Calculated properties

a Ge dangling bond (backed by two Ge and one O) near the interface of HfO2 on Ge(001) (0.4 Å into the Ge from interface 2, the lower (001) face of Ge against HfO2, total charge 0, reaction: among the atoms of Ge-H + HF, a step that breaks Ge-H, O-Hf, Hf-O, O-H and Hf-F and forms Ge-F, Hf-O and H-H) was studied in HISS (remark: one path at one site in one model; an end point may not be fully relaxed; may include a change elsewhere in the stack; the path dips below its start; not checked against measurements), where its initial-state energy relative to the isolated neutral passivated site and gas-phase HF equals -1.06 eV.

Within HSE06 ΔSCF on r2SCAN+rVV10 geometries, a surface Al atom (bonded to F, H and 4 O; 1.8 Å below the adsorbate-free surface's top heavy atom) beside intact adsorbed SiHMe3 on amorphous Al2O3 with 7.2 F per nm² (coverage 0.90 per nm²) (remark: its lab check passed, but had no case like this; one small patch, and a learned potential made the glass; the surface is metastable, as it has a lower form; its calibration, in a metal, may not carry over) is found to have a BE(Al 2p3/2) relative to E_vac of the surface prior to adsorption (single-line experimental calibration) of 81.67 eV.

The band of the Si-N stretch of NH2 bonded to Si (mixed with the motion of the slab's own bonds; 6 modes per cell) at the reacting site before the step N-H* + HfBr4 → N-HfBr3* + HBr on NH2/NH-terminated β-Si3N4(0001) (6.0 NH2 nm⁻², 6.0 NH nm⁻²) (1.5 nm² surface cell) was studied in r2SCAN+rVV10, where its mean length of the bonds involved in the stretch equals 1.728 Å and its axial component of the bond's Cartesian interatomic force constant equals 20.2 eV/Å².

Mg on Al's site next to Ti on Al's site in wurtzite AlN (space group P63mc) (charge +1, spin 1/2, about Cs symmetry, nucleus: Al with 4 N at 1.87 to 1.91 Å, 1.91 Å from the atom with the most spin, mean of 2 alike) was studied in PBEsol on HSE06 geometries (remark: the isotropic part lacks core polarization), where its ²⁷Al Fermi contact coupling A_iso equals -15.6 MHz and its b(²⁷Al) = (A_∥ − A_iso)/2 equals 0.45 MHz.

Within r2SCAN+rVV10, the ligand transfer F* + Al(C2H5)3 → C2H5* + AlF(C2H5)2, which hands C2H5 to a top Zr atom (originally bonded to 6 F) on β-ZrF4(100) surface (1.54 nm² supercell) is found to have a net Bader charge on the reacting Zr atom at the saddle point of 2.79 e, a net Bader charge on the reacting F atom at the saddle point of -0.80 e, a net Bader charge on the reacting Al atom at the saddle point of 2.41 e and a net Bader charge on the reacting C atom at the saddle point of -0.66 e.

Si-O bond scission in Si(CH3)2(OH)-OSiH3 (low-k OSG cluster model) by aqueous HF in the presence of HCl (reactants plus 3 explicit H2O, preformed etchant complex conc. 1 M, associative mechanism) was studied in PBE0-D3(BJ)/SMD//B3LYP-D4 (remark: this method missed its lab check), where its Gibbs free energy of the reactant complex relative to the separated reactants at 25 °C equals 13.3 kJ/mol, its first transition-state free energy with respect to infinitely separated reactants (silicon–fluorine bond formation and hydrogen transfer, 25 °C) equals 70.8 kJ/mol, its relative free energy ΔG of the adduct IM1 at 25 °C (separated reactants taken as zero) equals 63.2 kJ/mol, its Gibbs free energy of the second transition state (H transfer) relative to the separated reactants at 25 °C equals 69.3 kJ/mol, its ΔG(IM2) relative to isolated reactants (adduct, T = 25 °C) equals 65.2 kJ/mol and its G(product complex) − G(separated reactants) at 25 °C equals -0.8 kJ/mol.

An N atom (in C2H6N; bonded to 2 C, and to Al of the surface) of reacted Sn(NMe2)4 (split into C6H18N3Sn (on Al) and C2H6N (on Al)) on bare (111)-oriented aluminum surface (θ = 0.91 nm⁻²) was studied in PBEsol ΔSCF on r2SCAN+rVV10 geometries (remark: its lab check passed, but had no case like this; other products may be lower), where its BE(N 1s) relative to the Fermi edge with single-line experimental calibration equals 397.72 eV.

Si-site K in trimolybdenum silicide (Mo3Si) (space group Pm-3n) (chemical potentials bounded by the elemental phases or spontaneous vacancy formation, competing compounds not considered) was studied in PBEsol on r2SCAN geometries (remark: not checked against measurements), where its heat of solution of bulk potassium at the Mo-rich limit equals 7.44 eV and its heat of solution of bulk potassium at the Si-rich limit equals 8.92 eV.

a single Au impurity in OSG (SiCOH) with a CH3/Si ratio of 1 (q = -1, average of the lowest-energy sites of the cells) was studied in r2SCAN (remark: the glass is a bond-switching model), where its Au Bader charge equals -0.30 e and its total spin magnetic moment equals 0.0 μ_B.

the reaction C2* → 2 C* on Al-terminated D023-ZrAl3(110) was studied in harmonic transition-state theory on RPBE//rev-vdW-DF2, where its 200 °C forward rate constant, log10(k/s⁻¹) equals -4.8, its 300 °C forward rate constant, log10(k/s⁻¹) equals -1.7, its 400 °C forward rate constant, log10(k/s⁻¹) equals 0.5 and its 300 °C reverse rate constant per site at unit coverages, log10(k/s⁻¹) equals 2.6.

the gas-phase formation of Ir(OOH)(CO)3 and HCl from IrCl(CO)3 and H2O2 by protonolysis was studied in PBE0-D3(BJ)//ωB97X-D3(BJ) (remark: the same calculation in ωB97M-V missed its lab check on activation energies; the saddle lies below the separated products), where its activation enthalpy at 298 K relative to the separated reactants on the singlet surface equals 54.3 kJ/mol.

Within a collision-limit estimate on ωB97M-V//PBE0-D3(BJ), the gas-phase reaction [IrCl(PF3)2]2 → 2 IrCl(PF3)2 (remark: not checked against measurements) is found to have a common logarithm of an upper bound on the high-pressure-limit rate constant in s⁻¹ at 200 °C of -6.6, a common logarithm of an upper bound on the high-pressure-limit rate constant in s⁻¹ at 300 °C of -2.0 and a common logarithm of an upper bound on the high-pressure-limit rate constant in s⁻¹ at 400 °C of 1.2.

O-site C neighboring Hf-site Si in m-hafnium oxide (4-coordinate O site, mean O–Hf bond length 2.20 Å, spin-only moments 1 μB (charge +1) and 0 μB (charge 0)) was studied in DD-r2SCAN (remark: it has rearranged away from the named sites; one charge is never the lowest (negative U); such barriers missed their lab check, and real ones can be far lower), where its classical electron-capture energy barrier from the crossing of the configuration-coordinate curves, initial charge +1 equals 0.40 eV and its Marcus electron-capture barrier, q = +1 equals 0.30 eV.

the pre-reaction complex of the gas-phase ligand exchange HfHF3 + BH3 → HfH2F2 + BH2F (S = 0) was studied in ωB97X-D3(BJ), where its order of the additional hydrogen-boron bond between the two reacting species from Mayer analysis equals 0.69 and its Σq_Hirshfeld (atoms of reactant 1) equals 0.14 e.

Within HSE06//r2SCAN+rVV10, GaN(10-10) with one F on each top Ga and one H on each top N, after 4.1 N per nm² are each replaced by 3 F (0.99 nm² supercell) is found to have a VBM of the upper half of the slab vs. vacuum of -10.01 eV and an E_LUMO − E_vac for the upper half of the slab of -6.11 eV.

the gas-phase ligand exchange Ti(CH3)2Cp2 + Zn(C2H5)2 → Ti(C2H5)(CH3)Cp2 + Zn(C2H5)(CH3) was studied in transition-state theory with Eckart tunneling on r2SCAN-D4//ωB97X-D3(BJ) (remark: not checked against measurements), where its log10 rate constant (cm3 molecule-1 s-1, 100 °C, high-P limit) equals -29.0, its log10 rate constant (cm3 molecule-1 s-1, 200 °C, high-P limit) equals -26.5, its log10 rate constant (cm3 molecule-1 s-1, 300 °C, high-P limit) equals -24.9 and its log10 rate constant (cm3 molecule-1 s-1, 400 °C, high-P limit) equals -23.7.

A Ga atom (bonded to 5 O; 3.88 Å from the defect) at interstitial H (charge +1; as a hydroxyl; nearest metals Zn at 2.5 Å, In at 2.7 Å, In at 2.8 Å, In at 2.8 Å and In at 3.4 Å) in amorphous In-Ga-Zn oxide (In:Ga:Zn = 10:1:1) was studied in r2SCAN (remark: not checked against measurements; a learned potential made the glass; without the cell's charged background, about 0.2 eV higher per unit of positive charge; with the core hole its sign may differ), where its Ga 1s XPS binding energy shift (initial-state approximation) referenced to the mean of all Ga sites in the defect-free film equals 0.12 eV and its initial-state contribution to the Ga 1s binding energy shift, referenced to the same atom with no defect present equals -0.03 eV.

Within PBE0-D3(BJ) on a saddle from the learned potential OrbMol-v2, the gas-phase silylation Pt(CH3)3Cp + SiH4 → Pt(SiH3)(CH3)2Cp + CH4 (remark: not checked against measurements; DFT didn't confirm this saddle) is found to have a relative electronic energy of the singlet TS for step 2 of 2 (separated reactants taken as zero) of 102.1 kJ/mol.

substitutional P on the Al site at the Σ7(321)[-111] symmetric tilt grain boundary in CsCl-type RuAl (solute coverage of 1.0 nm⁻²) was studied in RPBE (remark: not checked against measurements), where its ΔE_seg, most stable site, referenced to the like site in bulk RuAl (negative for binding) equals -0.57 eV.

Within HSE06 on r2SCAN+rVV10 geometries, wurtzite Al0.75Sc0.25N co-doped with Mg (4.17% of cation sites) and Hf (4.17% of cation sites) (unstressed, one Al32Sc12Hf2Mg2N48 SQS, uniform polarity inversion across the flat-layer hexagonal state) is found to have a theoretical energy band gap (at the transition state) of 3.1 eV.

A Zn atom (bonded to 4 O; 3.59 Å from the defect) at interstitial H (charge -1; as H on metal; nearest metals Ga at 1.6 Å, In at 1.9 Å, Zn at 2.7 Å, Zn at 3.0 Å and Ga at 3.2 Å) in amorphous indium gallium zinc oxide with an atomic ratio of In:Ga:Zn = 2:1:3 was studied in r2SCAN (remark: such values missed their lab check; a learned potential made the glass; usually not the lowest form at this charge), where its nuclear quadrupole coupling constant C_Q of ⁶⁷Zn equals 16.6 MHz and its electric-field-gradient (EFG) asymmetry η equals 0.82.

polar o-HfO2 with 6.25% of the cations replaced by Sr and 3.12% of the O sites left vacant as compensation ((001) film, in-plane biaxial strain +2%, a single quasi-random Hf30Sr2O62 configuration, best (lowest) unconstrained path found for reversing P in 32 f.u.) was studied in r2SCAN+rVV10, where its volume per cation site (TS) equals 34.66 Å^3 and its theoretical energy band gap (at the transition state) equals 4.4 eV.

(In, Ta) co-doped BaZrO3 perovskite (1 In and 1 Ta on Zr sites per 8 f.u.) (lowest-energy arrangement among those sampled, no residual stress, space group P-1, pseudocubic axes a ≤ b ≤ c, single domain, 0 K, constant-strain conditions) was studied in PBEsol (remark: the same calculation in r2SCAN+rVV10 missed its lab check; its symmetry isn't settled), where its minimum principal static relative permittivity equals 49.8, its intermediate principal static relative permittivity equals 57.7 and its largest principal static dielectric constant equals 63.9.

zinc blende GaN with Mg on 25% of the cation sites and Ge on 25% of the cation sites (stress-free, one quasi-random Ga24Mg12Ge12N48 cell) was studied in LDA (remark: not checked against measurements), where its total energy difference with respect to the wurtzite phase equals 21.3 meV per formula unit.

thermal ALD of RhAl on Al/Rh-terminated RhAl(110) from [RhCl(PF3)2]2, then Al(C2H5)3 (doses: 10 Pa for 2 s then 100 Pa for 10 s, with 5 s purges) was studied in a mean-field microkinetic model on optB88-vdW//rev-vdW-DF2 (worse than guessing on published processes) (remark: this model missed its lab check; growth from the precursor alone may be false; self-limited growth, off the film's composition, with solid C favoured), where its net GPC (Al, 100 °C) equals 0.0059 atoms/nm² and its net GPC (Al, 200 °C) equals 0.67 atoms/nm².

The etch step (*Ge)2(*SiH)Ge• + Cl2(g) → (*Ge)2(*SiH)GeCl + Cl(g) (the dangling bond taking Cl from Cl2) on (2×1)-reconstructed Si0.5Ge0.5(100) surface with each dimer atom terminated by one hydrogen atom (cell area 1.22 nm²) was studied in HSE06-D3(BJ)//r2SCAN+rVV10 (remark: not checked against measurements; one random arrangement of the alloy; without the halogen atom's spin-orbit coupling), where its pre-reaction adsorption energy (negative = favorable) equals -0.32 eV.

gaseous Cu(SiH2Cl)CpCl was studied in ωB97X-D3(BJ) (remark: a species has a lower, rearranged form), where its electric dipole moment equals 1.19 D.

Within r2SCAN with HSE06 band edges, Zn-site Mo in Zn4SeS3 (space group P-43m) (ordered alloy, chemical potentials referenced to the elemental phases) (remark: not checked against measurements) is found to have an energy of defect formation with the Fermi level at the gap centre of 3.02 eV and a q minimizing the formation energy E_f(q) at E_F = E_g/2 above the VBM of 1 e.

Within RPBE//r2SCAN+rVV10, the reaction Zr(CH3COO)3* + F* → Zr vacancy + ZrF(CH3COO)3(g) at a top Zr atom (originally bonded to 6 F; already out on the surface, 6.4 Å from its lattice site) on F-covered monoclinic ZrO2(-111), 18.0 F atoms/nm² (rebuilt surface, 1.33 nm² simulation cell) (remark: not checked against measurements; includes a rearrangement of the surface; the surface has many rebuilt forms, and lower ones may exist; the surface is metastable, as it has a lower form) is found to have an energy cost of releasing the etch product from the surface into the gas phase of 0.55 eV.

Ge on Mo's site in 2H-MoTe2 (space group P63/mmc) was studied in DD-RSH-CAM (remark: a charge may not be stable), where its transition level ε(2-/-) measured from the VBM equals 1.05 eV and its transition level ε(2-/-) measured down from the CBM equals 0.09 eV.

the oxidation of the Si-C bond in Si(OSiH3)(OH)2-CH3 (a low-k organosilicate cluster model) by HO2⁻ in aqueous solution (stepwise oxidative pathway, 1 M etchant, 3 added explicit waters) was studied in PBE0-D3(BJ)/SMD//B3LYP-D4 (remark: this method missed its lab check), where its effective activation Gibbs energy at 25 °C (maximum rise above the lowest preceding minimum, reactants included) equals 117.5 kJ/mol and its log10 of the per-bond transition state theory rate in s⁻¹ at 25 °C in 1 M etchant equals -7.8.

An In atom (bonded to 6 O; 2.48 Å from the defect) at interstitial H (charge -1; as a hydroxyl; nearest metals In at 2.5 Å, In at 2.6 Å, Zn at 2.6 Å, Zn at 2.7 Å and Zn at 2.7 Å) in amorphous In-Ga-Zn oxide (In:Ga:Zn = 3:1:2) was studied in LAK on r2SCAN geometries (remark: such values missed their lab check, which had only other elements; a learned potential made the glass; metals trap two of the electrons, and in HSE06 such forms are almost never as stable as charge +1; includes a lasting rearrangement of the glass), where its ¹¹⁵In nuclear quadrupole coupling constant (C_Q) equals -226 MHz.